DFT results

When neutral antisite silver on the magnesium sublattice (next to 6 Ag and 2 Mg) in Mg4Ag3 [R-3] (28-atom cell) is calculated with OFR2 (remark: doubtful), the average DOS within approximately ±0.4 eV of the Fermi level is 0.312 states/eV per atom.
We ran DFT-LDA on the (001) surface of Pb2RuBiO6 [P21/c] (4.2 Å film) (remark: not the ground state) and found that its net magnetization is 0.0 μB/atom.
When a (0001) film of Au2In3 (about 13 Å thick) is calculated with DFT-LDA, the theoretical energy band gap is 0.0 eV.
When Ba2Ag5BiS6 [C2/m] is calculated with WC (remark: doubtful: it includes the strain energy of another functional's geometry), the formation enthalpy is -0.7 eV per atom.
When a (10-10) slab of La6IrCo [R-3] (7.8 Å film) is calculated with DFT (PBEsol), the E_surf is 0.7 J/m^2.
When manganese incorporated on the scandium sublattice (site 2 of 2) in Ba3Sc4O9 [R-3m] (1 in 12) is calculated with r2SCAN+rVV10, the substitution energy E_sub is 4.4 eV.
We ran SOGGA on Hf4C3N [P4/mmm] (remark: doubtful: it includes the strain energy of another functional's geometry) and found that its formation enthalpy is -1.3 eV per atom.
We ran r2SCAN meta-GGA on a thin film exposing the (11-20) face of NiSn (about 14 Å thick, with Ge for the outermost Sn) and found that its vacuum work function is 4.6 eV.
When a neutral hydrogen interstitial in Ta6WC7 [P-1] (42-atom cell, from the pure elements) is calculated with MACE-MPA-0 (machine-learned potential), the formation enthalpy is 1.4 eV.
We ran r2SCAN+D4+SOC on a (10-10) slab of YbAuSb [P63mc] (8.1 Å film) (remark: doubtful: it includes the strain energy of another functional's geometry) and found that its E_surf is 1.1 J/m^2.
When the (10-11) surface of Y3Se2 [R-3c] (14.2 Å film) is calculated with HSE06 hybrid DFT, the theoretical energy band gap is 0.0 eV.
We ran HSE06 hybrid DFT on In6GaAs7 [R3m] and found that its theoretical widest gap in the density of states around EF is 0.348 eV and its theoretical gap between the highest occupied and lowest unoccupied levels is 0.348 eV.